Computed values

According to rev-vdW-DF2, the Al-terminated NiAl(100) slab with Mg substituted at one Al site 2.9 Å below the surface has a z(Mg) − z(top atoms of clean surface) of -2.83 angstrom, a shift of Mg from its lattice site of 0.03 angstrom, a nearest-neighbor Mg–Ni distance of 2.57 angstrom, a nearest-neighbor Mg–Al distance of 2.81 angstrom, an atoms-in-molecules (AIM) charge of magnesium of 1.51 e and a greatest distance moved by a host atom of 0.13 angstrom.